We ran HSE06-D3(BJ)//r2SCAN+rVV10 with a ωB97M-V cluster correction on the reaction O-H* + SiH3Cl → O-SiH3* + HCl (first ligand exchange) on hydroxylated α-cristobalite SiO2(101) (single silanols, 4.9 OH/nm²) (1.63 nm² supercell) (remark: r2SCAN+rVV10 missed its lab check on barriers) and found that its activation barrier (from the adsorbed state) is 0.80 eV, its transition-state energy (relative to the separated reactants) is 0.38 eV, its reverse barrier (from the adsorbed products) is 0.78 eV and its overall barrier (largest rise from any state to a later one, desorption included) is 0.80 eV.